Relaxed structures from a DFT study of interstitial O near the interface of orthorhombic Hf0.5Zr0.5O2(100) on amorphous SiO2

They can include metastable forms and reference structures, such as a clean host or a free molecule. Learned potentials proposed many of the starting structures, and made any amorphous part.

A periodic cell (Hf25O175Si37Zr25, charge -2), relaxed in r2SCAN:
262
Lattice="11.3069 0 0 0.0483 11.343 0 0 0 25.8547" pbc="T T T"
O 9.709 8.002 0.009
O 11.213 10.251 0.035
O 6.749 1.069 0.141
O 2.892 6.006 0.146
O 4.956 7.657 0.238
O 7.282 8.852 0.219
O 9.329 1.888 0.256
O 0.37 6.797 0.294
O 4.907 4.146 0.368
O 2.464 10.928 0.357
Zr 9.121 4.142 0.926
Zr 2.417 1.844 0.952
Hf 1.109 4.996 0.964
Hf 3.574 9.334 1.115
Zr 11.323 8.6 1.222
Hf 5.917 2.796 1.339
Zr 4.658 5.845 1.312
Zr 6.855 10.695 1.276
Hf 10.477 0.61 1.43
Hf 8.242 7.418 1.395
O 4.262 1.613 1.737
O 8.815 10.76 1.715
O 10.917 3.719 1.806
O 6.61 6.217 1.854
O 1.898 8.432 1.872
O 0.951 1.096 2.431
O 7.695 3.338 2.377
O 2.008 3.421 2.395
O 5.329 10.086 2.392
O 3.183 5.598 2.637
O 8.917 5.627 2.557
O 9.915 7.937 2.557
O 6.49 1.039 2.718
O 4.191 7.916 2.695
O 11.042 10.244 2.691
O 0.71 6.144 2.916
O 7.489 8.715 2.905
O 5.287 4.065 2.974
O 3.028 10.71 2.97
O 9.807 1.653 3.068
Zr 4.62 0.515 3.612
Zr 0.239 2.878 3.62
Zr 7.107 5.132 3.648
Zr 2.47 7.329 3.676
Zr 9.263 9.705 3.752
Hf 7.972 1.84 3.999
Hf 3.393 4.063 3.982
Hf 10.328 6.32 4.028
Hf 5.677 8.607 4
Hf 1.284 10.906 3.974
O 3.411 1.943 4.352
O 10.309 4.27 4.492
O 5.879 6.525 4.5
O 1.299 8.82 4.478
O 8.146 11.174 4.491
O 0.528 1.302 4.994
O 7.355 3.559 4.992
O 9.649 8.116 5.041
O 5.088 10.359 4.996
O 2.804 5.829 5.136
O 1.641 3.588 5.199
O 8.474 5.911 5.219
O 6.207 1.341 5.309
O 4.044 8.069 5.325
O 10.75 10.414 5.258
O 7.155 8.953 5.534
O 9.215 2.064 5.731
O 4.462 4.046 5.693
O 0.239 6.528 5.696
O 2.482 11.083 5.7
Zr 2.351 1.827 6.262
Zr 9.064 4.138 6.309
Zr 4.728 6.196 6.333
Zr 0.109 8.662 6.26
Zr 6.894 10.951 6.289
Hf 10.407 0.688 6.588
Hf 8.143 7.55 6.631
Hf 3.65 9.658 6.619
Hf 5.874 2.931 6.703
Hf 1.415 5.15 6.674
O 6.321 4.964 6.841
O 4.154 1.673 7.137
O 1.904 8.541 7.122
O 8.756 10.923 7.137
O 10.934 4.012 7.154
O 6.285 7.188 7.393
O 0.868 1.18 7.569
O 5.43 10.205 7.557
O 3.227 5.642 7.745
O 9.949 7.992 7.653
O 7.802 3.322 7.823
O 8.711 5.777 7.823
O 11.123 10.263 7.806
O 2.009 3.415 7.938
O 6.568 1.131 7.974
O 4.103 8.128 8.035
O 7.671 8.857 8.347
O 0.753 6.245 8.351
O 3.084 10.852 8.369
O 9.834 1.692 8.477
O 5.221 3.66 8.609
Zr 6.863 5.182 8.812
Zr 4.767 0.654 8.941
Zr 0.181 2.902 8.938
Zr 2.474 7.431 8.95
Zr 9.332 9.858 8.876
Hf 5.8 8.591 9.127
Hf 1.269 10.865 9.148
Hf 10.189 6.459 9.177
Hf 7.945 1.944 9.374
Hf 3.413 4.019 9.411
O 5.61 6.502 9.714
O 1.213 8.809 9.678
O 10.29 4.38 9.806
O 3.51 1.933 10.022
O 8.346 11.297 10.036
O 0.702 1.245 10.093
O 5.262 10.424 10.11
O 9.621 8.22 10.244
O 2.713 5.831 10.317
O 7.277 3.746 10.437
O 8.415 6.029 10.392
O 10.772 10.45 10.399
O 6.196 1.452 10.64
O 1.593 3.567 10.652
O 3.882 8.196 10.679
O 6.982 8.886 10.946
O 11.304 6.577 11.012
O 4.605 4.27 11.146
O 9.148 2.241 11.178
O 2.297 10.831 11.168
Zr 2.182 1.557 11.539
Zr 9.028 4.327 11.474
Zr 4.458 6.403 11.51
Zr 0.119 8.71 11.458
Zr 6.716 10.913 11.63
Hf 9.926 0.426 11.691
Hf 8.242 7.583 11.831
Hf 1.219 5.299 11.866
Hf 5.914 3.048 12.119
O 6.401 6.385 12.193
Hf 3.335 9.458 12.332
O 1.769 8.227 12.367
O 10.859 4.018 12.51
O 0.24 1.498 12.608
O 8.426 11.07 12.616
O 2.976 5.827 12.889
O 9.896 8.201 12.91
O 3.458 1.035 13.027
O 8.795 5.826 13.007
O 10.957 10.369 12.98
O 6.087 1.264 13.145
O 5.13 10.397 13.054
O 1.893 3.28 13.284
O 7.46 3.816 13.261
O 4.624 7.724 13.288
Si 0.272 2.892 13.395
O 4.559 3.433 13.646
Si 6.133 7.25 13.609
O 7.307 8.308 13.56
Si 4.792 0.509 13.779
O 0.759 5.85 13.816
Si 10.323 9.306 14.034
Si 7.836 5.162 14.154
O 2.713 9.847 14.233
Si 3.161 3.509 14.4
Si 2.236 6.117 14.368
O 6.532 6.038 14.662
O 11.05 2.713 14.869
O 0.277 8.762 14.879
O 9.183 9.625 15.147
O 2.854 4.872 15.215
Si 1.858 8.929 15.22
O 2.477 7.426 15.268
O 4.772 0.654 15.42
O 2.858 2.346 15.504
O 8.731 4.975 15.496
O 0.367 0.299 15.971
Si 11.086 1.782 16.18
Si 4.108 1.813 16.367
O 9.516 7.365 16.473
O 9.532 1.591 16.589
O 5.069 3.13 16.558
Si 9.204 8.956 16.629
Si 9.423 5.772 16.729
O 1.769 9.554 16.747
O 10.825 5.031 17.078
Si 0.529 10.509 17.151
O 0.565 2.642 17.306
O 7.514 3.06 17.346
O 7.775 9.149 17.429
O 10.425 9.71 17.412
Si 6.048 3.559 17.765
O 3.686 1.38 17.886
Si 8.728 2.158 17.86
Si 11.106 3.812 18.12
O 8.638 5.56 18.115
O 6.097 5.136 18.166
O 0.755 0.035 18.499
O 8.137 0.902 18.673
O 9.761 3.086 18.711
Si 7.078 8.905 18.896
Si 7.342 5.795 19.011
O 5.583 2.719 19.067
O 5.467 9.055 19.188
Si 4.263 1.831 19.35
O 0.685 4.319 19.347
O 7.312 7.369 19.297
O 1.3 6.897 19.679
O 7.797 9.937 19.913
Si 8.455 0.04 19.996
O 0.597 9.378 20.016
Si 0.319 10.952 19.98
O 4.713 0.516 20.148
O 10.07 11.203 20.185
O 3.308 2.655 20.39
O 7.487 5.054 20.433
Si 1.182 5.435 20.372
O 3.104 8.721 20.425
Si 1.564 8.236 20.558
Si 4.71 8.786 20.622
O 2.655 5.099 20.908
O 1.018 0.434 21.128
O 7.942 0.885 21.245
O 5.095 4.359 21.203
Si 3.582 3.903 21.429
O 5.22 7.434 21.353
Si 4.696 0.153 21.732
Si 6.594 4.613 21.706
O 0.203 5.533 21.661
O 5.093 9.93 21.709
O 1.054 7.965 22.073
O 7.228 3.251 22.27
O 3.267 0.397 22.375
Si 7.237 1.655 22.442
Si 1.698 0.651 22.567
O 5.74 1.062 22.564
O 6.519 5.767 22.839
Si 0.466 6.641 22.83
Si 5.48 7.016 22.906
O 3.379 3.673 23.02
O 1.402 2.141 23.125
O 4.103 6.666 23.648
O 10.412 6.797 23.672
O 6.174 8.223 23.749
O 1.222 10.919 23.664
O 8.109 1.379 23.774
O 1.641 6.236 23.835
Si 2.506 2.856 24.131
Si 2.845 6.962 24.674
O 3.308 1.729 24.938
O 2.689 8.493 25.145
Si 7.947 1.903 25.278
Si 10.208 6.465 25.27
Si 5.88 8.686 25.26
Si 1.151 11.09 25.261
O 1.872 3.594 25.472
O 10.703 4.821 25.502
O 7.455 3.411 25.594
O 5.214 10.115 25.628
O 0.597 1.22 25.756
O 8.649 5.919 25.789

A periodic cell (Hf25O175Si37Zr25), relaxed in r2SCAN:
262
Lattice="11.3069 0 0 0.0483 11.343 0 0 0 25.8547" pbc="T T T"
O 11.17 10.293 0.021
O 6.727 1.077 0.154
O 2.864 6.023 0.162
O 4.939 7.66 0.211
O 7.258 8.858 0.235
O 9.299 1.905 0.281
O 0.327 6.791 0.306
O 4.859 4.123 0.407
O 2.431 10.934 0.358
Zr 2.419 1.855 0.939
Zr 9.097 4.143 0.94
Hf 1.076 4.978 0.918
Hf 3.551 9.321 1.047
Zr 11.286 8.624 1.172
Zr 4.641 5.857 1.289
Zr 6.833 10.704 1.268
Hf 10.463 0.634 1.429
Hf 5.904 2.788 1.361
Hf 8.228 7.418 1.388
O 8.799 10.759 1.731
O 4.249 1.595 1.758
O 10.9 3.715 1.819
O 6.594 6.206 1.843
O 1.858 8.451 1.857
O 0.935 1.113 2.449
O 7.686 3.346 2.429
O 2.009 3.434 2.408
O 5.325 10.097 2.402
O 9.91 7.948 2.54
O 8.893 5.636 2.577
O 4.17 7.938 2.635
O 6.484 1.043 2.741
O 3.222 5.604 2.672
O 11.04 10.256 2.673
O 0.706 6.136 2.92
O 7.484 8.697 2.937
O 5.284 4.019 3.012
O 3.012 10.72 3
O 9.784 1.645 3.101
Zr 4.598 0.509 3.61
Zr 0.24 2.877 3.616
Zr 7.053 5.143 3.649
Zr 2.433 7.357 3.59
Zr 9.264 9.738 3.707
Hf 7.946 1.856 4.024
Hf 3.4 4.059 3.989
Hf 10.325 6.315 3.996
Hf 5.657 8.599 3.965
Hf 1.263 10.914 3.967
O 3.43 1.959 4.401
O 5.772 6.51 4.441
O 10.3 4.267 4.512
O 1.258 8.815 4.472
O 8.121 11.165 4.509
O 0.509 1.308 5.021
O 9.65 8.133 5.023
O 5.082 10.348 5.024
O 7.281 3.599 5.081
O 2.717 5.836 5.118
O 1.647 3.575 5.221
O 8.452 5.903 5.232
O 3.939 8.111 5.24
O 6.187 1.327 5.335
O 10.731 10.42 5.255
O 7.094 8.905 5.589
O 4.543 4.145 5.717
O 0.176 6.529 5.724
O 2.458 11.079 5.715
O 9.171 2.065 5.763
Zr 4.454 6.303 6.236
Zr 2.316 1.818 6.276
Zr 9.07 4.133 6.314
Zr 0.134 8.678 6.25
Zr 6.88 10.918 6.286
Hf 8.295 7.564 6.548
Hf 10.381 0.669 6.598
Hf 3.656 9.689 6.616
Hf 5.849 2.888 6.685
Hf 1.335 5.136 6.677
O 6.371 6.921 7.009
O 4.15 1.679 7.148
O 6.194 5.487 7.074
O 1.936 8.544 7.124
O 10.914 4.008 7.184
O 8.725 10.862 7.152
O 0.839 1.161 7.597
O 5.421 10.22 7.628
O 3.144 5.637 7.719
O 9.991 7.987 7.661
O 7.675 3.406 7.784
O 11.083 10.256 7.816
O 1.989 3.394 7.946
O 8.679 5.789 7.851
O 4.215 8.015 7.903
O 6.557 1.141 7.979
O 7.59 8.694 8.313
O 0.751 6.247 8.372
O 3.077 10.825 8.379
O 9.788 1.729 8.451
O 5.23 3.74 8.531
Zr 2.502 7.437 8.914
Zr 9.272 9.79 8.888
Zr 4.762 0.657 8.963
Zr 0.179 2.885 8.968
Zr 6.951 5.14 9.04
Hf 10.2 6.43 9.191
Hf 5.741 8.697 9.234
Hf 1.241 10.848 9.154
Hf 7.949 1.916 9.369
Hf 3.414 4.016 9.385
O 5.704 6.583 9.644
O 1.217 8.788 9.655
O 10.283 4.358 9.82
O 3.511 1.948 10.007
O 8.309 11.28 9.992
O 0.647 1.223 10.128
O 9.611 8.171 10.239
O 5.202 10.451 10.208
O 2.738 5.83 10.288
O 8.426 5.975 10.443
O 10.742 10.4 10.385
O 7.314 3.686 10.479
O 3.919 8.204 10.569
O 6.193 1.449 10.653
O 1.605 3.557 10.652
O 7.014 8.927 10.944
O 11.307 6.549 11.026
O 4.678 4.301 11.082
O 2.282 10.834 11.15
O 9.183 2.212 11.178
Zr 2.189 1.547 11.549
Zr 9.074 4.285 11.544
Zr 4.467 6.41 11.468
Zr 0.143 8.676 11.458
Hf 10.004 0.415 11.698
Zr 6.75 10.943 11.681
Hf 1.251 5.291 11.874
Hf 8.252 7.576 11.851
Hf 5.915 3.037 12.157
O 6.402 6.395 12.163
O 1.838 8.204 12.292
Hf 3.366 9.487 12.319
O 10.893 4.005 12.536
O 0.28 1.488 12.642
O 8.477 11.086 12.604
O 3.031 5.812 12.868
O 9.906 8.196 12.9
O 3.496 1.015 12.995
O 8.794 5.823 13.029
O 11 10.338 12.969
O 5.168 10.389 13.087
O 6.113 1.259 13.172
O 4.629 7.754 13.208
O 1.914 3.282 13.294
O 7.465 3.817 13.267
Si 0.301 2.881 13.437
O 7.304 8.31 13.546
O 4.555 3.43 13.62
Si 6.123 7.257 13.584
Si 4.811 0.499 13.804
O 0.813 5.864 13.8
Si 10.353 9.288 14.039
Si 7.823 5.167 14.177
O 2.71 9.86 14.179
Si 3.176 3.509 14.416
Si 2.292 6.125 14.355
O 6.498 6.041 14.633
O 0.318 8.716 14.841
O 11.05 2.703 14.893
O 9.218 9.612 15.145
O 2.894 4.884 15.211
O 2.554 7.446 15.223
Si 1.889 8.93 15.197
O 4.769 0.653 15.432
O 2.867 2.34 15.499
O 8.699 4.984 15.518
O 0.373 0.288 15.973
Si 11.077 1.762 16.207
Si 4.11 1.816 16.387
O 9.529 7.356 16.463
O 9.524 1.565 16.606
O 5.064 3.139 16.55
Si 9.227 8.947 16.639
Si 9.424 5.77 16.748
O 1.805 9.554 16.711
O 10.819 5.007 17.064
Si 0.563 10.496 17.15
O 0.56 2.621 17.327
O 7.508 3.068 17.323
O 7.801 9.151 17.436
O 10.467 9.685 17.403
Si 6.049 3.572 17.761
O 3.683 1.383 17.895
Si 8.707 2.158 17.863
Si 11.095 3.8 18.129
O 8.652 5.571 18.138
O 6.108 5.149 18.158
O 0.868 11.339 18.501
O 8.079 0.926 18.684
O 9.744 3.082 18.711
Si 7.086 8.914 18.903
Si 7.345 5.805 19.02
O 5.577 2.737 19.061
O 5.472 9.066 19.184
O 0.676 4.318 19.346
O 7.313 7.378 19.304
Si 4.265 1.841 19.358
O 1.278 6.901 19.682
O 7.804 9.947 19.919
Si 8.45 0.057 19.99
Si 0.322 10.953 19.973
O 0.56 9.375 20.068
O 10.075 11.251 20.105
O 4.724 0.53 20.155
O 3.302 2.66 20.392
O 7.482 5.059 20.44
Si 1.166 5.436 20.37
O 3.091 8.728 20.402
Si 1.555 8.236 20.565
Si 4.697 8.791 20.607
O 2.637 5.105 20.919
O 1.007 0.447 21.123
O 5.085 4.375 21.192
O 7.973 0.881 21.27
O 5.197 7.434 21.343
Si 3.576 3.914 21.422
Si 4.694 0.152 21.735
Si 6.583 4.616 21.704
O 0.185 5.525 21.66
O 5.07 9.925 21.708
O 1.085 7.942 22.093
O 7.206 3.25 22.274
O 3.265 0.411 22.38
Si 7.235 1.655 22.441
Si 1.694 0.661 22.553
O 5.749 1.041 22.576
O 6.497 5.766 22.845
Si 0.456 6.627 22.826
Si 5.463 7.018 22.891
O 3.389 3.68 23.021
O 1.401 2.147 23.129
O 4.083 6.678 23.647
O 10.399 6.789 23.668
O 6.169 8.223 23.738
O 1.211 10.937 23.662
O 8.1 1.401 23.79
O 1.61 6.208 23.861
Si 2.51 2.862 24.115
Si 2.822 6.953 24.661
O 3.305 1.742 24.95
O 2.655 8.486 25.146
Si 5.875 8.689 25.24
Si 1.124 11.12 25.249
Si 7.922 1.918 25.285
Si 10.181 6.46 25.257
O 1.867 3.6 25.462
O 10.672 4.807 25.501
O 7.423 3.42 25.637
O 5.199 10.115 25.622
O 0.584 1.248 25.772
O 8.632 5.918 25.802
O 9.677 8.008 25.841

A periodic cell (Hf25O175Si37Zr25), relaxed in r2SCAN:
262
Lattice="11.3069 0 0 0.0483 11.343 0 0 0 25.8547" pbc="T T T"
O 11.17 10.293 0.021
O 6.726 1.077 0.155
O 2.864 6.022 0.163
O 4.939 7.66 0.211
O 7.258 8.857 0.235
O 9.299 1.905 0.281
O 0.327 6.79 0.306
O 4.859 4.123 0.407
O 2.431 10.934 0.358
Zr 2.419 1.855 0.939
Zr 9.097 4.143 0.94
Hf 1.076 4.978 0.918
Hf 3.551 9.321 1.047
Zr 11.286 8.624 1.172
Zr 4.64 5.856 1.289
Zr 6.832 10.704 1.268
Hf 10.463 0.634 1.428
Hf 5.904 2.788 1.361
Hf 8.227 7.418 1.387
O 8.798 10.759 1.731
O 4.249 1.595 1.759
O 10.899 3.715 1.819
O 6.594 6.206 1.843
O 1.858 8.451 1.857
O 0.934 1.113 2.449
O 7.685 3.345 2.429
O 2.008 3.434 2.408
O 5.324 10.097 2.403
O 9.909 7.948 2.54
O 8.893 5.636 2.577
O 4.171 7.938 2.635
O 6.484 1.043 2.742
O 3.221 5.604 2.672
O 11.039 10.256 2.673
O 0.706 6.136 2.921
O 7.484 8.698 2.937
O 5.284 4.019 3.012
O 3.012 10.72 3.001
O 9.784 1.645 3.101
Zr 4.598 0.509 3.61
Zr 0.24 2.877 3.616
Zr 7.052 5.142 3.649
Zr 2.433 7.358 3.59
Zr 9.264 9.739 3.707
Hf 7.946 1.856 4.024
Hf 3.4 4.059 3.989
Hf 10.325 6.315 3.995
Hf 5.657 8.599 3.965
Hf 1.262 10.914 3.967
O 3.43 1.959 4.401
O 5.772 6.51 4.441
O 10.299 4.267 4.512
O 1.258 8.815 4.473
O 8.121 11.165 4.51
O 0.509 1.308 5.022
O 9.65 8.133 5.023
O 5.082 10.348 5.025
O 7.281 3.599 5.081
O 2.717 5.836 5.119
O 1.646 3.576 5.221
O 8.452 5.903 5.233
O 3.939 8.111 5.241
O 6.186 1.327 5.335
O 10.73 10.419 5.255
O 7.093 8.905 5.589
O 4.542 4.145 5.717
O 0.175 6.528 5.724
O 2.457 11.079 5.715
O 9.171 2.065 5.764
Zr 4.454 6.302 6.236
Zr 2.316 1.818 6.276
Zr 9.07 4.133 6.314
Zr 0.133 8.678 6.25
Zr 6.88 10.917 6.286
Hf 8.294 7.564 6.548
Hf 10.381 0.669 6.598
Hf 3.656 9.689 6.616
Hf 5.849 2.888 6.685
Hf 1.334 5.136 6.677
O 6.371 6.921 7.011
O 4.149 1.679 7.148
O 6.194 5.487 7.074
O 1.935 8.544 7.124
O 10.913 4.008 7.184
O 8.725 10.862 7.152
O 0.838 1.161 7.597
O 5.42 10.22 7.628
O 3.144 5.637 7.719
O 9.991 7.986 7.661
O 7.675 3.406 7.785
O 11.082 10.256 7.816
O 1.989 3.394 7.945
O 8.679 5.789 7.852
O 4.214 8.015 7.903
O 6.557 1.141 7.979
O 7.59 8.694 8.313
O 0.751 6.247 8.372
O 3.077 10.824 8.38
O 9.788 1.728 8.451
O 5.23 3.739 8.532
Zr 2.502 7.437 8.915
Zr 9.272 9.79 8.888
Zr 4.762 0.657 8.963
Zr 0.178 2.885 8.968
Zr 6.95 5.14 9.04
Hf 10.2 6.43 9.19
Hf 5.741 8.696 9.234
Hf 1.241 10.848 9.154
Hf 7.949 1.916 9.369
Hf 3.414 4.016 9.385
O 5.704 6.582 9.645
O 1.217 8.788 9.655
O 10.283 4.357 9.82
O 3.511 1.947 10.006
O 8.308 11.28 9.992
O 0.647 1.223 10.128
O 9.611 8.171 10.239
O 5.201 10.451 10.208
O 2.738 5.829 10.288
O 8.425 5.975 10.443
O 10.742 10.399 10.385
O 7.314 3.686 10.479
O 3.918 8.203 10.569
O 6.193 1.449 10.653
O 1.605 3.557 10.652
O 7.014 8.927 10.944
O 11.307 6.549 11.026
O 4.678 4.301 11.082
O 2.281 10.834 11.15
O 9.183 2.211 11.178
Zr 2.189 1.547 11.548
Zr 9.074 4.284 11.544
Zr 4.467 6.409 11.469
Zr 0.143 8.675 11.458
Hf 10.004 0.415 11.698
Zr 6.75 10.942 11.681
Hf 1.251 5.291 11.874
Hf 8.252 7.576 11.851
Hf 5.916 3.037 12.157
O 6.402 6.394 12.163
O 1.838 8.204 12.292
Hf 3.365 9.487 12.319
O 10.893 4.005 12.535
O 0.28 1.487 12.642
O 8.477 11.085 12.603
O 3.03 5.812 12.868
O 9.906 8.195 12.9
O 3.497 1.015 12.994
O 8.794 5.822 13.029
O 11.001 10.338 12.968
O 5.168 10.389 13.086
O 6.113 1.259 13.172
O 4.629 7.753 13.208
O 1.914 3.282 13.293
O 7.466 3.817 13.267
Si 0.302 2.881 13.437
O 7.304 8.309 13.546
O 4.556 3.43 13.62
Si 6.123 7.257 13.584
Si 4.811 0.499 13.803
O 0.813 5.863 13.8
Si 10.353 9.288 14.038
Si 7.824 5.167 14.177
O 2.71 9.859 14.179
Si 3.176 3.509 14.416
Si 2.292 6.125 14.355
O 6.498 6.041 14.633
O 0.318 8.715 14.84
O 11.051 2.703 14.893
O 9.218 9.612 15.145
O 2.894 4.884 15.211
O 2.554 7.446 15.223
Si 1.889 8.93 15.197
O 4.769 0.652 15.431
O 2.867 2.34 15.498
O 8.7 4.983 15.517
O 0.373 0.289 15.973
Si 11.078 1.763 16.207
Si 4.11 1.815 16.386
O 9.53 7.356 16.463
O 9.524 1.567 16.605
O 5.065 3.138 16.55
Si 9.227 8.947 16.639
Si 9.424 5.77 16.747
O 1.805 9.555 16.71
O 10.819 5.007 17.065
Si 0.563 10.496 17.15
O 0.56 2.622 17.327
O 7.508 3.07 17.324
O 7.802 9.15 17.436
O 10.467 9.685 17.403
Si 6.048 3.572 17.761
O 3.682 1.383 17.894
Si 8.707 2.159 17.864
Si 11.096 3.801 18.129
O 8.65 5.572 18.136
O 6.106 5.149 18.158
O 0.868 11.339 18.5
O 8.08 0.926 18.683
O 9.744 3.083 18.712
Si 7.086 8.914 18.903
Si 7.344 5.805 19.02
O 5.576 2.735 19.06
O 5.472 9.066 19.184
O 0.677 4.319 19.346
O 7.312 7.378 19.306
Si 4.263 1.841 19.357
O 1.28 6.902 19.682
O 7.804 9.948 19.919
Si 8.45 0.057 19.989
Si 0.322 10.953 19.973
O 0.559 9.375 20.067
O 10.075 11.252 20.104
O 4.721 0.528 20.154
O 3.301 2.661 20.392
O 7.482 5.059 20.439
Si 1.168 5.437 20.37
O 3.09 8.732 20.403
Si 1.556 8.236 20.565
Si 4.696 8.792 20.607
O 2.638 5.106 20.919
O 1.008 0.446 21.123
O 5.086 4.373 21.194
O 7.975 0.882 21.269
O 5.195 7.435 21.344
Si 3.576 3.913 21.422
Si 4.694 0.153 21.733
Si 6.584 4.616 21.704
O 0.186 5.526 21.66
O 5.072 9.926 21.708
O 1.085 7.943 22.093
O 7.209 3.252 22.276
O 3.265 0.41 22.381
Si 7.236 1.656 22.441
Si 1.694 0.66 22.553
O 5.748 1.044 22.573
O 6.498 5.767 22.844
Si 0.456 6.627 22.825
Si 5.463 7.018 22.891
O 3.388 3.68 23.021
O 1.401 2.146 23.129
O 4.084 6.677 23.648
O 10.399 6.789 23.668
O 6.167 8.224 23.737
O 1.21 10.937 23.662
O 8.098 1.4 23.791
O 1.61 6.208 23.861
Si 2.51 2.861 24.115
Si 2.823 6.953 24.662
O 3.305 1.741 24.95
O 2.655 8.486 25.146
Si 5.874 8.689 25.24
Si 1.123 11.12 25.249
Si 7.921 1.917 25.285
Si 10.181 6.46 25.257
O 1.866 3.6 25.462
O 10.672 4.807 25.501
O 7.422 3.419 25.637
O 5.199 10.115 25.623
O 0.583 1.248 25.772
O 8.632 5.918 25.802
O 9.677 8.008 25.841
